First-principles data

When Au6 Ge1 Sn12 in R3̄, no. 148 is calculated with r2SCAN, the Au 5d contribution to N(E_F) in states per eV per Au atom is 0.078, the Sn 5s contribution to N(E_F) in states per eV per Sn atom is 0.075, the Sn 5p contribution to N(E_F) in states per eV per Sn atom is 0.34, the Ge 4s contribution to N(E_F) in states per eV per Ge atom is 0.043 and the Ge 4p contribution to N(E_F) in states per eV per Ge atom is 0.22. When Cu2 Ge2 Sc1 in I4/mmm, no. 139 is calculated with r2SCAN, the CIE L* is 78, the a* coordinate in CIELAB color space is 0.00, the CIELAB yellow-blue coordinate b* is 6 and the chroma in the CIE L*a*b* colour space is 6. We ran r2SCAN on Au4 Ca1 Sc1 Zn2 in R3̄m, no. 166 and found that its formation energy per atom is -0.6 eV per atom. When Y5IrGe2 in Pnma is calculated with r2SCAN, the Bader volume averaged over Y sites is 17.8 Å³, the Bader volume averaged over Ir sites is 38.6 Å³ and the Bader volume averaged over Ge sites is 36.3 Å³.